Calculated properties

Calculations on the (112̄0) facet of SrCuP [P6̄m2] (6.1 Å film) with HISS+SOC (remark: doubtful: this k-mesh is coarse for a metal) yield an E_vac − E_VBM of 3.91 eV. Calculations on the (100) facet of matlockite-type BaFCl [P4/nmm] (6.5 Å film) with SevenNet-l3i5 (machine-learned potential) yield a surface energy of 0.39 J/m².